Computed values

* AgCd2PaO6 in C2/m: r2SCAN+SOC valence-band spin-splitting energy 0.00 meV, valence-band spin-splitting strength α_v 0.00 eV Å, magnitude of the conduction-band spin splitting 0.00 meV, SOC-induced spin-splitting parameter α (conduction band) 0.00 eV Å
* Tl3BiSc2S6 in C2/m: r2SCAN+SOC valence-band spin-splitting energy 0.00 meV, valence-band spin-splitting strength α_v 0.00 eV Å, magnitude of the conduction-band spin splitting 0.00 meV, SOC-induced spin-splitting parameter α (conduction band) 0.00 eV Å
* In2Mo3O12 in Pbcn: r2SCAN+SOC valence-band spin-splitting energy 0.00 meV, valence-band spin-splitting strength α_v 0.00 eV Å, magnitude of the conduction-band spin splitting 0.00 meV, SOC-induced spin-splitting parameter α (conduction band) 0.00 eV Å
* Ba2PbTeO6 in C2/m: r2SCAN+SOC valence-band spin-splitting energy 0.00 meV, valence-band spin-splitting strength α_v 0.00 eV Å, magnitude of the conduction-band spin splitting 0.00 meV, SOC-induced spin-splitting parameter α (conduction band) 0.00 eV Å
* AgAlSeS in I212121: r2SCAN+SOC valence-band spin-splitting energy 25 meV, magnitude of the conduction-band spin splitting 0.00 meV
* Cs3PbIn3Br8 in R-3m: r2SCAN+SOC valence-band spin-splitting energy 0.00 meV, valence-band spin-splitting strength α_v 0.00 eV Å, magnitude of the conduction-band spin splitting 0.00 meV, SOC-induced spin-splitting parameter α (conduction band) 0.00 eV Å
* C8H16N2O2S2 in P21/c: r2SCAN+SOC valence-band spin-splitting energy 0.00 meV, valence-band spin-splitting strength α_v 0.00 eV Å, magnitude of the conduction-band spin splitting 0.00 meV, SOC-induced spin-splitting parameter α (conduction band) 0.00 eV Å
* Y4Ga2O9 in Pbcn: r2SCAN+SOC valence-band spin-splitting energy 0.00 meV, valence-band spin-splitting strength α_v 0.00 eV Å, magnitude of the conduction-band spin splitting 0.00 meV, SOC-induced spin-splitting parameter α (conduction band) 0.00 eV Å
* (C2H6OS)(CHBr3) in Cc: r2SCAN+SOC valence-band spin-splitting energy 3 meV, magnitude of the conduction-band spin splitting 12 meV
* RbLaTiSe4 in P21/m: r2SCAN+SOC valence-band spin-splitting energy 0.00 meV, valence-band spin-splitting strength α_v 0.00 eV Å, magnitude of the conduction-band spin splitting 0.00 meV, SOC-induced spin-splitting parameter α (conduction band) 0.00 eV Å
* C13H20N2O in P-1: r2SCAN+SOC valence-band spin-splitting energy 0.00 meV, valence-band spin-splitting strength α_v 0.00 eV Å, magnitude of the conduction-band spin splitting 0.00 meV, SOC-induced spin-splitting parameter α (conduction band) 0.00 eV Å
* KNaCa2Cl6 in R3: r2SCAN+SOC valence-band spin-splitting energy 0.00 meV, magnitude of the conduction-band spin splitting 0.00 meV
* BaPbSiS4 in P21/m: r2SCAN+SOC valence-band spin-splitting energy 0.00 meV, valence-band spin-splitting strength α_v 0.00 eV Å, magnitude of the conduction-band spin splitting 0.00 meV, SOC-induced spin-splitting parameter α (conduction band) 0.00 eV Å
* CuAs4S3Cl in Pbcm: r2SCAN+SOC valence-band spin-splitting energy 0.00 meV, valence-band spin-splitting strength α_v 0.00 eV Å, magnitude of the conduction-band spin splitting 0.00 meV, SOC-induced spin-splitting parameter α (conduction band) 0.00 eV Å
* CsHf2Br9 in P2/c: r2SCAN+SOC valence-band spin-splitting energy 0.00 meV, valence-band spin-splitting strength α_v 0.00 eV Å, magnitude of the conduction-band spin splitting 0.00 meV, SOC-induced spin-splitting parameter α (conduction band) 0.00 eV Å
* KHS4 in P-1: r2SCAN+SOC valence-band spin-splitting energy 0.00 meV, valence-band spin-splitting strength α_v 0.00 eV Å, magnitude of the conduction-band spin splitting 0.00 meV, SOC-induced spin-splitting parameter α (conduction band) 0.00 eV Å